{"formula": "NH2/NH-terminated β-Si3N4(0001) with 6.0 NH2 nm⁻² and 6.0 NH nm⁻²", "case": "Cl atom (in Cl4Si2; bonded to Si; one of 4 alike) of the adsorbed product of the step N-Si(SiCl3)Cl2* + H → N-Si(SiCl3)Cl* + HCl (earlier: Si2Cl6 binds at N-H and loses Cl as HCl; SiCl3 = trichlorosilyl), surface coverage 0.67 nm⁻²", "xc": "HSE06 ΔSCF on r²SCAN+rVV10 geometries", "remark": "not checked against measurements; the product may have lower forms", "Cl 2p3/2 core-level shift (CLS) from the line of Cl bound to Si in gas-phase Si2Cl6 [eV]": -1.91}
{"formula": "a-SiO2 carrying 2.1 trimethylsilyloxy groups and 2.1 OH per square nanometre", "case": "Cl atom (in BCl2; bonded to B; one of 2 alike) of reacted BCl3 (split into CH3BCl2 (with CH3 from the slab, with no bond to the surface) and Cl (on Si)), surface coverage 0.69 nm⁻²", "xc": "HSE06 ΔSCF on r²SCAN+rVV10 geometries", "remark": "not checked against measurements; one small patch, and a learned potential made the glass; the surface is metastable, as it has a lower form; other products may be lower", "Cl 2p3/2 core-level shift (CLS) from the line of Cl bound to B in gas-phase BCl3 [eV]": -1.81}
{"formula": "clean (100) surface of germanium with p(2×2) ordering of buckled dimers", "case": "Cl atom (bonded to Mo, and to Ge of the surface; one of 4 alike) of intact adsorbed MoOCl4, surface coverage 0.78 nm⁻²", "xc": "PBEsol ΔSCF on r²SCAN+rVV10 geometries", "remark": "not checked against measurements; at best metastable, as a reacted form is lower", "Cl 2p3/2 core-level shift (CLS) from the line of Cl bound to Mo in gas-phase MoOCl4 [eV]": -1.90}
{"formula": "hydroxylated (-111) face of monoclinic-phase ZrO2 bearing 4.5 bridging OH groups per square nanometer", "case": "Cl atom (bonded to Ti, and to Zr of the surface; one of 2 alike) of intact adsorbed TiCl4, surface coverage 0.75 nm⁻²", "xc": "HSE06 ΔSCF on r²SCAN+rVV10 geometries", "remark": "not checked against measurements; a bond of the surface opens", "Cl 2p3/2 core-level shift (CLS) from the line of Cl bound to Ti in gas-phase TiCl4 [eV]": -2.68}
{"formula": "AlN(0001) with 3/4 ML of F (1 ML = one per top-layer Al atom)", "case": "Cl atom (bonded to Ti; one of 2 alike) of intact adsorbed TiCl4, surface coverage 1.00 nm⁻²", "xc": "PBEsol ΔSCF on r²SCAN+rVV10 geometries", "remark": "not checked against measurements; the slab has an unscreened polarization field; a bond of the surface opens", "Cl 2p3/2 core-level shift (CLS) from the line of Cl bound to Ti in gas-phase TiCl4 [eV]": -0.97}
{"formula": "F-terminated amorphous HfO2 (6.7 F nm⁻²)", "case": "Cl atom (bonded to Zr) of intact adsorbed ZrCl4, surface coverage 0.84 nm⁻²", "xc": "HSE06 ΔSCF on r²SCAN+rVV10 geometries", "remark": "not checked against measurements; one small patch, and a learned potential made the glass; the surface is metastable, as it has a lower form; a bond of the surface opens", "Cl 2p3/2 core-level shift (CLS) from the line of Cl bound to Zr in gas-phase ZrCl4 [eV]": -1.24}
{"formula": "bare a-Al2O3", "case": "Cl atom (bonded to Al of the surface) of reacted BCl3 (split into BCl2 (on Al and O) and Cl (on Al)), surface coverage 0.90 nm⁻²", "xc": "HSE06 ΔSCF on r²SCAN+rVV10 geometries", "remark": "not checked against measurements; one small patch, and a learned potential made the glass; other products may be lower", "Cl 2p3/2 core-level shift (CLS) from the line of Cl bound to B in gas-phase BCl3 [eV]": -2.61}
{"formula": "Ir(111), with a quarter layer of O in fcc hollows (2×2)", "case": "Cl atom (bonded to Nb; Cl-Nb 2.28 Å; one of 2 alike) of intact adsorbed NbCl5, coverage 0.98 per nm²", "xc": "PBEsol ΔSCF on r²SCAN+rVV10 geometries", "remark": "not checked against measurements; partly dissociated, with a bond stretched by over 18%; at best metastable, as a reacted form is lower; a bond of the surface opens", "ΔE_B(Cl 2p3/2) + Φ(adsorbate-free surface), relative to the average over 5 Cl bonded to Nb in gaseous NbCl5 [eV]": -2.11}
{"formula": "clean InP(110)", "case": "Cl atom (in Cl3Si; bonded to Si; one of 3 alike) of reacted SiCl4 (split into Cl3Si (on P) and Cl (on In)), surface coverage 0.68 nm⁻²", "xc": "r²SCAN ΔSCF on r²SCAN+rVV10 geometries", "remark": "not checked against measurements; other products may be lower", "Cl 2p3/2 core-level shift (CLS) from the line of Cl bound to Si in gas-phase SiCl4 [eV]": -1.62, "initial-state contribution to the Cl 2p3/2 core-level shift relative to Cl bonded to Si in gas-phase SiCl4 [eV]": 0.31, "final-state contribution to the Cl 2p3/2 core-level shift relative to Cl bonded to Si in gas-phase SiCl4 [eV]": -1.93}
{"formula": "clean β-Ga2O3(010) surface", "case": "Cl atom (bonded to Ga of the surface) of reacted AlCl3 (split into AlCl2 (on Ga and O) and Cl (on Ga)), surface coverage 0.73 nm⁻²", "xc": "PBEsol ΔSCF on r²SCAN+rVV10 geometries", "remark": "not checked against measurements; the surface is metastable, as it has a lower form; other products may be lower", "Cl 2p3/2 core-level shift (CLS) from the line of Cl bound to Al in gas-phase AlCl3 [eV]": -2.15}
{"formula": "bare (111)-oriented gold surface", "case": "Cl atom (bonded to 3 Au of the surface) of the adsorbed product of the step MoCl5 → MoCl4* + Cl*, surface coverage 0.86 nm⁻²", "xc": "PBEsol ΔSCF on r²SCAN+rVV10 geometries", "remark": "not checked against measurements; the real surface's full reconstruction is left out; the product may have lower forms", "ΔBE(Cl 2p3/2) vs. Cl bonded to H in HCl(g) (adsorbate-free surface work function Φ added) [eV]": -4.57}
{"formula": "a-InGaZnO4 (6.9 OH/nm²)", "case": "Cl atom (in Cl2HHfO; bonded to Hf; accepting an H bond from O; one of 2 alike) of the adsorbed product of the step O-HfCl3* + H2O → O-HfCl2(OH)* + HCl (earlier: HfCl4 binds at O-H and loses Cl as HCl), surface coverage 0.86 nm⁻²", "xc": "HSE06 ΔSCF on r²SCAN+rVV10 geometries", "remark": "not checked against measurements; one small patch, and a learned potential made the glass; the surface is metastable, as it has a lower form; the product may have lower forms", "Cl 2p3/2 core-level shift (CLS) from the line of Cl bound to Hf in gas-phase HfCl4 [eV]": -3.58}
{"formula": "bare (111)-oriented platinum surface", "case": "Cl atom (in Cl3W; bonded to W; one of 3 alike) of the adsorbed product of the step WCl4* → WCl3* + Cl* (earlier: WCl5 dissociates at its bond to Cl), surface coverage 0.94 nm⁻²", "xc": "r²SCAN ΔSCF on r²SCAN+rVV10 geometries", "remark": "not checked against measurements; the program warned about the relaxation's electronic state; the product may have lower forms", "ΔBE(Cl 2p3/2) vs. Cl bonded to H in HCl(g) (adsorbate-free surface work function Φ added) [eV]": -3.37, "Cl 2p3/2 BE shift, initial-state part (adsorbate-free surface WF added, reference: Cl bonded to H in gas-phase HCl) [eV]": 0.88, "electronic relaxation part of the work-function-corrected chlorine 2p3/2 XPS shift vs. Cl attached to H in HCl vapour (Φ of the adsorbate-free surface added) [eV]": -4.25}
{"formula": "clean TiN(100)", "case": "Cl atom (bonded to Ti of the surface) of the adsorbed product of the step BCl3 → BCl2* + Cl*, surface coverage 0.86 nm⁻²", "xc": "PBEsol ΔSCF on r²SCAN+rVV10 geometries", "remark": "not checked against measurements; the product may have lower forms", "ΔBE(Cl 2p3/2) vs. Cl bonded to B in BCl3(g) (adsorbate-free surface work function Φ added) [eV]": -5.97}
{"formula": "(0001) face of wurtzite-structure ZnO after hydroxylation, carrying 5.6 OH bridges per nm²", "case": "Cl atom (bonded to B) of intact adsorbed BCl3, surface coverage 0.92 nm⁻²", "xc": "r²SCAN ΔSCF on r²SCAN+rVV10 geometries", "remark": "not checked against measurements; the slab has an unscreened polarization field; at best metastable, as a reacted form is lower; a bond of the surface opens", "Cl 2p3/2 core-level shift (CLS) from the line of Cl bound to B in gas-phase BCl3 [eV]": -4.77, "initial-state contribution to the Cl 2p3/2 core-level shift relative to Cl bonded to B in gas-phase BCl3 [eV]": -3.48, "final-state contribution to the Cl 2p3/2 core-level shift relative to Cl bonded to B in gas-phase BCl3 [eV]": -1.29}
{"formula": "Si(100)-(2×1), with one OH and one H on each dimer, and every OH on the same side of the row", "case": "Cl atom (in Cl2P; bonded to P; one of 2 alike) of reacted PCl3 (split into Cl2P (on Si) and Cl (on Si)), coverage 0.85 per nm²", "xc": "HSE06 ΔSCF on r²SCAN+rVV10 geometries", "remark": "not checked against measurements; the surface is metastable, as it has a lower form; other products may be lower", "Cl 2p3/2 core-level shift (CLS) from the line of Cl bound to P in gas-phase PCl3 [eV]": -2.32}